Simulation summary

Compound & Symmetry & Functional & Remark & E_form [eV/atom] \\
\hline
tetragonal ordered In₀.₅Al₀.₅P₀.₅Sb₀.₅ & P-4m2, tetragonal & r2SCAN & - & -0.32 \\
tetragonal Re₄Fe₂PtCo₃ & P4mm, tetragonal & vdW-DF-cx & doubtful: it includes the strain energy of another functional's geometry & 0.16 \\
trigonal La₂Y₃LuO₉ & P3m1, trigonal & PBEsol & - & -3.52 \\
tetragonal Ti₄Cu₃ & I4/mmm, tetragonal & SOGGA & - & -0.12 \\
anti-K2NiF4-type Ca₄As₂O & - & r2SCAN & - & -1.96 \\
Hf6RhPb2 & P-62m & r2SCAN & - & -0.33 \\
MgTaAu6 & P4/mmm & SevenNet-0 (machine-learned potential) & - & -0.22 \\
NaMg5 & P6/mmm & HSE06 & - & 0.11 \\